## bare monoclinic HfO2(-111), Cl atom (bonded to Si, and to Hf of the surface; Cl-Si 2.15 Å, Cl-surface Hf 2.83 Å) of intact adsorbed Si2Cl6, coverage 0.76 per nm²
HSE06 ΔSCF on r²SCAN+rVV10 geometries results
remark: not checked against measurements; at best metastable, as a reacted form is lower
core-level Cl 2p3/2 binding-energy shift (relative to Cl bonded to Si in gaseous Si2Cl6): -1.35 eV

## (10-10) face of α-quartz SiO$_2$ carrying 7.6 vicinal silanol groups per nm², etch step (*O)3Si(OH) + HF(g) + HF(g) → (*O)2SiF(OH) + *OH + HF(g) (HF breaking the Si-O back bond, with a second HF as the proton's relay), 1.31 nm² surface cell
rev-vdW-DF2//r²SCAN+rVV10 results
remark: not checked against measurements; a better way to the gas may need less
desorption energy of the gaseous product: 0.77 eV